romarchite (SnO), Si dopant on an O site (Si<sub>O</sub>) by r2SCAN+rVV10 with HSE06 band edges (remark: a further charge may be stable; this method missed its lab check) -> stable dopant charge state q (the only one) 0.00 e
alpha-GeTe, Fe dopant on a Ge site (Fe<sub>Ge</sub>) by DD-RSH-CAM (remark: this method missed its lab check) -> stable dopant charge state q (the only one) 0.00 e
zinc-blende CdS, Co dopant on a Cd site (Co<sub>Cd</sub>) by DD-RSH-CAM (remark: this method missed its lab check) -> stable dopant charge state q (the only one) 0.00 e
GeSi3 (P-4m2), Ti on Ge's site, an ordered alloy by r2SCAN with HSE06 band edges (remark: this method missed its lab check) -> stable dopant charge state q (the only one) 0.00 e
cubic ZnSe, Ni dopant on a Zn site (Ni<sub>Zn</sub>) by DD-RSH-CAM (remark: this method missed its lab check) -> stable dopant charge state q (the only one) 0.00 e
3R-MoS2 (R3m), interstitial O by HSE06 (remark: a further charge may be stable; a lower state may be missing; this method missed its lab check) -> stable dopant charge state q (the only one) 0.00 e
diamond-cubic Ge, substitutional Si (Si<sub>Ge</sub>) by DD-RSH-CAM (remark: this method missed its lab check) -> stable dopant charge state q (the only one) 0.00 e
rhombohedral Sb<sub>2</sub>Te<sub>3</sub>, W dopant on a Sb site (W<sub>Sb</sub>) by DD-RSH-CAM (remark: this method missed its lab check) -> stable dopant charge state q (the only one) 0.00 e
α-As<sub>2</sub>Se<sub>3</sub>, S dopant on a Se site (S<sub>Se</sub>), on the 4e site with 2 As neighbours at a mean 2.41 Å by DD-RSH-CAM (remark: a further charge may be stable) -> stable dopant charge state q (the only one) 0.00 e
zinc-blende BP (F-43m), Ga dopant on a B site (Ga<sub>B</sub>) by HSE06 -> stable dopant charge state q (the only one) 0.00 e
diamond cubic Si, substitutional Pb (Pb<sub>Si</sub>) by DD-RSH-CAM (remark: a further charge may be stable) -> stable dopant charge state q (the only one) 0.00 e
ZnTe (zinc telluride) (F-43m), Fe dopant on a Zn site (Fe<sub>Zn</sub>) by DD-RSH-CAM (remark: this method missed its lab check) -> stable dopant charge state q (the only one) 0.00 e
zinc-blende Ge<sub>0.5</sub>Si<sub>0.5</sub>, Pb dopant on a Si site (Pb<sub>Si</sub>) by r2SCAN with HSE06 band edges -> stable dopant charge state q (the only one) 0.00 e
orthorhombic Sb<sub>2</sub>Se<sub>3</sub>, In dopant on a Sb site (In<sub>Sb</sub>), on the 4c site with 5 Se neighbours at a mean 2.84 Å by r2SCAN+rVV10 with HSE06 band edges (remark: a further charge may be stable) -> stable dopant charge state q (the only one) 0.00 e
wurtzite GaN (P63mc), Sc on Ga's site by DD-RSH-CAM -> stable dopant charge state q (the only one) 0.00 e
zinc-blende AlP, As dopant on a P site (As<sub>P</sub>) by r2SCAN with HSE06 band edges -> stable dopant charge state q (the only one) 0.00 e